Simulation summary

| compound | case | theory | remark | result |
|---|---|---|---|---|
| two-atom system of uncharged I and Re in free space | lowest electronic state found, spin-unrestricted | scalar-relativistic CCSD(T) | unlike r2SCAN's | net number of unpaired spins (0.6 Å apart) 2 |
| two-atom system of uncharged Zn and Ag in free space | lowest electronic state found, spin-unrestricted | scalar-relativistic r2SCAN | - | net number of unpaired spins (0.7 Å apart) 1; net number of unpaired spins (0.8 Å apart) 1; net number of unpaired spins (0.9 Å apart) 3; net number of unpaired spins (1 Å apart) 3; net number of unpaired spins (1.1 Å apart) 1; net number of unpaired spins (1.2 Å apart) 1 |
| two-atom system of uncharged Mn and Hf in free space | lowest electronic state found, spin-unrestricted | scalar-relativistic r2SCAN | spin-contaminated, so the true ground state's may differ | net number of unpaired spins (1.6 Å apart) 1; net number of unpaired spins (1.8 Å apart) 1; net number of unpaired spins (2 Å apart) 3 |
| an isolated pair of neutral Ag and Sb atoms | lowest electronic state found, spin-unrestricted | scalar-relativistic r2SCAN | - | net number of unpaired spins (0.9 Å apart) 0.00; net number of unpaired spins (1 Å apart) 0.00; net number of unpaired spins (1.1 Å apart) 0.00; net number of unpaired spins (1.2 Å apart) 2; net number of unpaired spins (1.3 Å apart) 2; net number of unpaired spins (1.4 Å apart) 2 |